DFT results

At the DFT-r2SCAN level, the (001) surface of TaV2N [C2/m] (5.6 Å film) (remark: doubtful) shows a surface energy of 3.46 J/m².

According to DFT-r2SCAN, a (100) slab of Nb₃W₃Mo₂ intermetallic [Immm] (9.0 Å thin film) has a surface energy of 2.93 J/m².

According to MACE-MPA-0 (machine-learned potential), VPd₁₁ intermetallic [Cmmm] has a bulk modulus of 159 GPa.

According to DFT-HSE06, O replacing P (site 2 of 2) in Al₂NP [P3m1] (sublattice concentration 1/8) (remark: doubtful: it includes the strain energy of another functional's geometry) has a substitution energy of -3.43 eV.

According to MACE-MPA-0 (machine-learned potential), a (001) slab of Nb₆Mo₅Ru intermetallic [Immm] (6.8 Å thin film) has a surface energy of 2.60 J/m².

According to DFT-HSE06, a neutral vacancy on the W sublattice in WMo₇ intermetallic [P4/mmm] (32-atom supercell, W-rich conditions) (remark: doubtful: it includes the strain energy of another functional's geometry) has a formation energy of 3.85 eV.

At the rev-vdW-DF2 level, hafnium titanium selenide (HfTi₂Se) [Cmcm] shows a computed band gap of 0.00 eV.

According to r²SCAN+D3(BJ), a sheet of Ti2Sn3Se10 [C2/m] (2 layers) (remark: doubtful: the cells may differ in a second way, such as a distortion that only some of them made, so their differences needn't come from the stated change) has a density of states within about 0.2 eV of the Fermi level of 0.177 states/eV per atom.

According to DFT-PBEsol, a (100) slab of alpha-V₂O₅ [Pmmn] (7.1 Å thin film) has an electron affinity of 5.64 eV. In experiments on V2O5 (Pmmn), the electron affinity is 6.46 eV.

According to MS-PBEl, Ag substituting for Ir in IrPd3Al4 [R3] (1 in 4) has a density of states within about 0.4 eV of the Fermi level of 0.333 states/eV per atom.

According to DFT-PBEsol, Hf₃Cu₂Zn₃ intermetallic [P6̄2m] has a density of states within about 0.4 eV of the Fermi level of 0.793 states/eV per atom.

At the HISS level, LaCoNiAs2 [I-4m2] shows a magnetic moment of 0.31 μB per atom.

At the DFT-PBEsol level, a neutral Sb self-interstitial in hafnium zirconium antimonide (Hf₂Zr₃Sb₃) [P6₃/mcm] (32-atom cell, chemical potentials of the pure elements) shows a formation energy of -1.32 eV.

At the DFT-HSE06 level, a (110) slab of Y₃Cu₂ intermetallic [Cmmm] (8.5 Å thin film) shows a computed band gap of 0.00 eV.

According to DFT-PBEsol, a (112̄0) slab of radium oxide (RaO) [P6₃/mmc] (15.5 Å thin film) has an ionization energy of 2.13 eV.

At the r²SCAN+rVV10 level, a (0001) slab of MgNi₂Cu₃ intermetallic [R3̄m] (12.5 Å thin film) shows a surface energy of 1.49 J/m².